Computed values

When ZrVCoSi<sub>2</sub> [I-4m2] is calculated with LDA (remark: doubtful: it includes the strain energy of another functional's geometry), the E<sub>f</sub> is -0.62 eV/atom.
When NiCu [C2/m] is calculated with r²SCAN+rVV10 (remark: doubtful: it includes the strain energy of another functional's geometry), the E<sub>f</sub> is 0.07 eV/atom.
When theta-alumina [C2/m] is calculated with RPBE (remark: doubtful: it includes the strain energy of another functional's geometry), the E<sub>f</sub> is -2.82 eV/atom. When Al2O3 (rhombohedral, R-3c) is measured, the formation enthalpy is -1675.7 kJ/mol (298 K).
When TiPtSi<sub>2</sub> [Pmn2<sub>1</sub>] is calculated with SevenNet-l3i5 (machine-learned potential), the E<sub>f</sub> is -0.59 eV/atom.
We ran SevenNet-l3i5 (machine-learned potential) on HfTaO<sub>4</sub> [R-3m] and found that its E<sub>f</sub> is -2.89 eV/atom.
We ran TPSS on Ca<sub>2</sub>CrMoO<sub>8</sub> [I-4m2] (remark: doubtful) and found that its E<sub>f</sub> is -2.40 eV/atom.
We ran PBEsol on Fe<sub>4</sub>Co<sub>6</sub>MnPdNi<sub>4</sub> [Fmmm] and found that its E<sub>f</sub> is 0.02 eV/atom.
When Na<sub>2</sub>SnSe<sub>3</sub> [P-1] is calculated with r2SCAN (remark: doubtful: it includes the strain energy of another functional's geometry), the E<sub>f</sub> is -0.91 eV/atom.
When MnFe2O4 [Fd-3m] is calculated with PBEsol (remark: doubtful), the E<sub>f</sub> is -1.33 eV/atom. Experiment gives it a formation enthalpy of -1226.3 kJ/mol (298 K).
We ran LDA on Sc<sub>2</sub>Zn<sub>2</sub>InGaO<sub>8</sub> [Cm] (remark: doubtful: it includes the strain energy of another functional's geometry) and found that its E<sub>f</sub> is -2.45 eV/atom.
We ran LDA on CuPt-ordered InGaSb<sub>2</sub> [R3m] (remark: doubtful: it includes the strain energy of another functional's geometry) and found that its E<sub>f</sub> is -0.11 eV/atom.
We ran LDA on BaSc<sub>2</sub>HfO<sub>6</sub> [Pmc2<sub>1</sub>] (remark: doubtful: it includes the strain energy of another functional's geometry) and found that its E<sub>f</sub> is -3.80 eV/atom.
We ran LDA on litharge (lead(II) oxide) and found that its E<sub>f</sub> is -1.24 eV/atom. In experiments on PbO (P4/nmm), the formation enthalpy is -217.3 kJ/mol, or -1.126 eV/atom (litharge, 298 K).
We ran SevenNet-0+D3(BJ) (machine-learned potential) on CdHg<sub>5</sub>Se<sub>5</sub>S [Pm] and found that its E<sub>f</sub> is -0.25 eV/atom.
When FePt<sub>2</sub>Ni [Pmmm] is calculated with PBEsol, the E<sub>f</sub> is -0.18 eV/atom.
We ran PBE on VTa2NbO8 [Cmm2] and found that its E<sub>f</sub> is -2.62 eV/atom.
We ran vdW-DF-C09 on Pd3IrPt2Ge3 [Pm] and found that its E<sub>f</sub> is -0.35 eV/atom.
We ran PBE on PbSi<sub>2</sub>Ge<sub>3</sub> [P3m1] and found that its E<sub>f</sub> is 0.18 eV/atom.
When Ge<sub>3</sub>Si<sub>11</sub> [Imm2] is calculated with PBEsol, the E<sub>f</sub> is 0.01 eV/atom.
When a nanosheet of Janus PtSSe [P3m1] (1 layer) is calculated with r2SCAN (remark: doubtful: it includes the strain energy of another functional's geometry), the E<sub>f</sub> is -0.43 eV/atom.
We ran LDA on TiMo [C2/m] and found that its E<sub>f</sub> is -0.09 eV/atom.
When a sheet of TiFeCl6 [R3] (1 layer) is calculated with rev-vdW-DF2, the E<sub>f</sub> is -1.33 eV/atom.
We ran MACE-MPA-0 (machine-learned potential) on HfNbCN [R3m] and found that its E<sub>f</sub> is -1.15 eV/atom.
We ran BLYP on TaNbC<sub>2</sub> [C2] (remark: doubtful: it includes the strain energy of another functional's geometry) and found that its E<sub>f</sub> is -0.22 eV/atom.